First-principles data

When the saddle point for the gas-phase MoO2(NH2)Br + NH3 → MoO2(NH2)2 + HBr protonolysis reaction (singlet PES) is calculated with ωB97X-D3(BJ), the breaking Mo–Br bond length is 3.64 Å, the MBO(Mo–Br) for the breaking bond is 0.12, the breaking H–N bond length is 1.44 Å, the MBO(H–N) for the breaking bond is 0.27, the r(Mo–N) for the bond being formed is 2.03 Å and the MBO(Mo···N) for the bond being formed is 0.80.